Computed values

AgAlSeTe [#9], mobile holes (h⁺) / r2SCAN + spin-orbit coupling / thermopower at 600 K for a doping level of 1e+18 cm⁻³: 612 μV/K / thermopower at 600 K for a doping level of 1e+19 cm⁻³: 417 μV/K / thermopower at 600 K for a doping level of 1e+20 cm⁻³: 245 μV/K / thermopower at 600 K for a doping level of 1e+21 cm⁻³: 121 μV/K
Hf2Mg3N6Zr [#12], conduction-band electrons / r2SCAN + spin-orbit coupling / thermopower at 600 K for a doping level of 1e+18 cm⁻³: -584 μV/K / thermopower at 600 K for a doping level of 1e+19 cm⁻³: -387 μV/K / thermopower at 600 K for a doping level of 1e+20 cm⁻³: -198 μV/K / thermopower at 600 K for a doping level of 1e+21 cm⁻³: -62 μV/K
CuLuSn [#186], conduction-band electrons / r2SCAN + spin-orbit coupling (remark: The undoped crystal's own electrons and holes change the coefficient by 10 μV/K or more up to 10²¹ per cm³ at 300 K, up to 10²¹ at 600 K and up to 10²¹ at 900 K, and the second set's often at heavier doping and lower temperature too. Those values hang on the overlap, and on giving electrons and holes the same relaxation time. r2SCAN can close a real gap. HSE06 gives these bands no gap) / thermopower at 600 K for a doping level of 1e+18 cm⁻³: -22 μV/K / thermopower at 600 K for a doping level of 1e+19 cm⁻³: -22 μV/K / thermopower at 600 K for a doping level of 1e+20 cm⁻³: -22 μV/K / thermopower at 600 K for a doping level of 1e+21 cm⁻³: -21 μV/K
BiAlBr6 [P-1], electrons / HSE06 + spin-orbit coupling / thermopower at 600 K for a doping level of 1e+18 cm⁻³: -661 μV/K / thermopower at 600 K for a doping level of 1e+19 cm⁻³: -462 μV/K / thermopower at 600 K for a doping level of 1e+20 cm⁻³: -264 μV/K / thermopower at 600 K for a doping level of 1e+21 cm⁻³: -60 μV/K